When trigonal HfZr3P4 in No. 164 (+2.25% shear strain between [11-20] and [1-100]) is calculated with PET-MAD-S 1.6 (machine-learned potential), the strain energy E_s is 1.617 meV per atom and the shearing stress is 1.326 GPa. We ran PET-MAD-S 1.6 (machine-learned potential) on monoclinic Sc6Bi2SbTe3 in No. 12 (-1.5% biaxial strain in the (001) plane) and found that its strain energy E_s is 3.358 meV per atom and its average in-plane normal stress (+ tensile, − compressive) is -1.382 GPa. When tetragonal PtS in No. 84 (-2% biaxial strain in the (100) plane) is calculated with DFT (PBEsol), the strain energy E_s is 9.572 meV per atom and the average in-plane normal stress (+ tensile, − compressive) is -4.582 GPa. When NiAs-type AuSn (-2% biaxial strain in the (0001) plane) is calculated with DFT (r2SCAN) (remark: doubtful), the strain energy E_s is 9.533 meV per atom. We ran SevenNet-l3i5 (machine-learned potential) on monoclinic RbCo3O6 in No. 12 (-2% biaxial strain in the (010) plane) and found that its strain energy E_s is 3.058 meV per atom and its average in-plane normal stress (+ tensile, − compressive) is -1.781 GPa. We ran DFT (PBEsol) on orthorhombic Ti4Mn3Ru in No. 47 (-2.4% biaxial strain in the (001) plane, other dimensions held) (remark: doubtful) and found that its strain energy E_s is 20.68 meV per atom. We ran DFT (PBEsol) on trigonal GaAlPSb in No. 156 (+2.25% shear strain between [0001] and [11-20]) and found that its strain energy E_s is 1.053 meV per atom and its shearing stress is 0.608 GPa. We ran PET-OMat-S (machine-learned potential) on orthorhombic Eu2MgZnAl6 in No. 21 (+1.5% biaxial strain in the (100) plane) and found that its strain energy E_s is 3.466 meV per atom and its average in-plane normal stress (+ tensile, − compressive) is 1.686 GPa. When trigonal W2VSe4Te2 in No. 156 (-3% biaxial strain in the (0001) plane) is calculated with rVV10 (remark: doubtful), the strain energy E_s is 20.06 meV per atom. We ran PET-MAD-S 1.6 (machine-learned potential) on orthorhombic NbCu2CoAl2 in No. 51 (+1% uniaxial strain along [010]) and found that its strain energy E_s is 0.539 meV per atom and its uniaxial stress (tension positive) is 1.224 GPa. We ran MACE-MPA-0 (machine-learned potential) on Co2PdSiO4 in Fmm2 (+1.5% biaxial strain in the (001) plane) and found that its strain energy E_s is 1.972 meV per atom and its average in-plane normal stress (+ tensile, − compressive) is 1.660 GPa. When monoclinic Ni4Co2AuIn3 in No. 6 (+1.5% biaxial strain in the (001) plane, other dimensions held) is calculated with hybrid DFT (HSE06) (remark: doubtful), the strain energy E_s is 4.967 meV per atom and the average in-plane normal stress (+ tensile, − compressive) is 3.032 GPa. We ran Tersoff (force field) on Si3C4 in C2/m (+4.5% shear strain between [100] and [010]) and found that its strain energy E_s is 26.61 meV per atom and its shearing stress is 19.59 GPa. When HfSn2Se6 in R-3 (+2% biaxial strain in the (0001) plane, other dimensions held) is calculated with r²SCAN+D3(BJ), the strain energy E_s is 8.245 meV per atom and the average in-plane normal stress (+ tensile, − compressive) is 2.455 GPa. We ran PET-MAD-S 1.6 (machine-learned potential) on rhombohedral Sn7S6Se in No. 148 (+2.25% biaxial strain in the (11-20) plane, other dimensions held) and found that its strain energy E_s is 4.386 meV per atom and its average in-plane normal stress (+ tensile, − compressive) is 1.072 GPa. We ran SevenNet-l3i5 (machine-learned potential) on orthorhombic SrS3 in No. 41 (+2.4% biaxial strain in the (001) plane, other dimensions held) (remark: doubtful: it relaxed to a cell whose proportions differ from the given one's by over 8%) and found that its strain energy E_s is 5.658 meV per atom and its average in-plane normal stress (+ tensile, − compressive) is 1.381 GPa. When cubic TiIrCu4 in No. 216 (+2.4% biaxial strain in the (001) plane) is calculated with DFT (r2SCAN) (remark: doubtful), the strain energy E_s is 14.16 meV per atom. When Ru3Pd3Al5Sn in Cmm2 (-0.5% biaxial strain in the (001) plane) is calculated with MACE-MPA-0 (machine-learned potential), the strain energy E_s is 0.623 meV per atom and the average in-plane normal stress (+ tensile, − compressive) is -1.371 GPa. We ran rigid-ion Morse (force field) on monoclinic Ti3SnO8 in No. 3 (+1.5% uniaxial strain along [100], other dimensions held) and found that its strain energy E_s is 2.557 meV per atom and its uniaxial stress (tension positive) is 5.002 GPa. We ran DFT (PBEsol) on orthorhombic In3AlP2Sb2 in No. 38 (+2% uniaxial strain along [100], other dimensions held) and found that its strain energy E_s is 3.116 meV per atom and its uniaxial stress (tension positive) is 1.768 GPa. We ran MACE-MPA-0 (machine-learned potential) on FePt2Ni in P4/mmm (+1% uniaxial strain along [100]) and found that its strain energy E_s is 0.833 meV per atom and its uniaxial stress (tension positive) is 1.915 GPa. We ran SevenNet-0+D3(BJ) (machine-learned potential) on monoclinic W2S3Se in No. 8 (+1.2% biaxial strain in the (100) plane) and found that its strain energy E_s is 4.095 meV per atom and its average in-plane normal stress (+ tensile, − compressive) is 2.991 GPa. We ran MACE-MPA-0 (machine-learned potential) on NaLiZnO2 in P3m1 (-3.6% uniaxial strain along [0001]) and found that its strain energy E_s is 4.922 meV per atom and its uniaxial stress (tension positive) is -3.804 GPa. We ran DFT (PBEsol) on hexagonal SrNiO3 (+1.5% uniaxial strain along [1-100]) and found that its strain energy E_s is 1.269 meV per atom and its uniaxial stress (tension positive) is 2.294 GPa. When tetragonal Mg2Mo4NiRh5 in No. 139 (+2% biaxial strain in the (001) plane, other dimensions held) is calculated with DFT (r2SCAN) (remark: doubtful), the strain energy E_s is 16.22 meV per atom. When Ga6NP5 in P3m1 (+1% biaxial strain in the (0001) plane) is calculated with DFT (PBEsol), the strain energy E_s is 1.934 meV per atom and the average in-plane normal stress (+ tensile, − compressive) is 1.939 GPa. When orthorhombic In3BP4 in No. 44 (+2.4% biaxial strain in the (001) plane) is calculated with GFN1-xTB (tight binding), the strain energy E_s is 4.076 meV per atom and the average in-plane normal stress (+ tensile, − compressive) is 1.273 GPa. When Zn4SiGe3O12 in Cm (+3% biaxial strain in the (010) plane) is calculated with PET-OMAD-S (machine-learned potential), the strain energy E_s is 5.326 meV per atom and the average in-plane normal stress (+ tensile, − compressive) is 1.887 GPa. When cubic SiC2N4 in No. 224 (+3% biaxial strain in the (001) plane) is calculated with DFT (PBEsol), the strain energy E_s is -0.429 meV per atom and the average in-plane normal stress (+ tensile, − compressive) is -0.254 GPa. We ran SevenNet-l3i5+D3(BJ) (machine-learned potential) on monoclinic AlGaTe2 in No. 8 (+3% biaxial strain in the (001) plane) and found that its strain energy E_s is 13.55 meV per atom and its average in-plane normal stress (+ tensile, − compressive) is 2.314 GPa. When trigonal Sn2WMoS8 in No. 156 (-1.5% uniaxial strain along [1-100]) is calculated with rev-vdW-DF2 (remark: doubtful: the cells may differ in a second way, such as a distortion that only some of them made, so their differences needn't come from the stated change), the strain energy E_s is 2.074 meV per atom. We ran PET-OMat-S (machine-learned potential) on CrCo2Ge in P4/mmm (+0.8% biaxial strain in the (110) plane) and found that its strain energy E_s is 0.892 meV per atom and its average in-plane normal stress (+ tensile, − compressive) is 1.577 GPa.